Crystal  Space group  Case  Functional  ¹⁴N isotropic hyperfine coupling constant [MHz]  Dipolar hyperfine coupling T of ¹⁴N (A∥ = A_iso + 2T) [MHz]  e²Qq/h (¹⁴N) [MHz]  net spin within the atom's Voronoi cell [electrons]
β-Si3N4  P63/m  Ge on Si's site next to a vacancy of N, charge 0, spin 1/2, on the N site with 3 Si at a mean 1.73 Å, about Cs symmetry, nucleus: N with 2 Si at 1.72 Å and 1 Ge at 1.95 Å, 3.02 Å from the atom with the most spin  DD-PBE0 on HSE06 geometries  18.4  1.95  -2.84  0.041